Simulation summary

compound & symmetry & case & method & remark & E_form [eV] \\
\hline
BiSb5Te9 & P1 & neutral V_Te (site 4 of 9), 30-atom cell, from the pure elements & r2SCAN+D3(BJ) & - & 1.55 \\
Zr3Hf & P-6m2 & neutral V_Hf, 36-atom cell, Zr-rich & PBEsol & - & 2.33 \\
aluminum orthotantalate & C2/m & neutral V_Al, 36-atom cell, from the pure elements & r2SCAN & - & 13.75 \\
AlIn2Sc3N6 & Cm & neutral V_N (next to 2 Al, 1 In and 3 Sc), 36-atom cell, from the pure elements & MACE-MPA-0 (machine-learned potential) & - & 2.42 \\
C16 CuAl2 & - & neutral Cu_Al, 24-atom cell, Al-rich & SevenNet-l3i5 (machine-learned potential) & - & 0.59 \\
In2PAs & P-4m2 & neutral In vacancy, 32-atom cell, from the pure elements & revPBE+D3(BJ) & doubtful: it includes the strain energy of another functional's geometry & 3.22 \\
CdZn3O4 & P3m1 & neutral Cd vacancy (site 2 of 2), 48-atom cell, from the pure elements & r2SCAN & - & 5.00 \\
W3MoS8 & Imm2 & neutral V_S (site 3 of 4), 24-atom cell, from the pure elements & PET-OMat-S+D3(BJ) (machine-learned potential) & - & 3.47 \\